Computed values

- bare bixbyite Y2O3(111), surface Y atom (bonded to 5 O, and to O of the adsorbate; 1.0 Å below the adsorbate-free surface's top heavy atom; one of 3 alike) beside reacted HCOOH (split into CHO2 (on Y) and H (on O)), coverage 0.52 per nm²: r2SCAN ΔSCF on r2SCAN+rVV10 geometries (remark: its lab check passed, but had no case like this; other products may be lower; less sure for a transition metal in a compound) Y 3d5/2 BE shift from the substrate signal 0.31 eV, Y 3d5/2 BE shift from the substrate line (initial-state part only) 0.20 eV, final-state relaxation term in BE(Y 3d5/2) − BE(substrate Y 3d5/2) 0.11 eV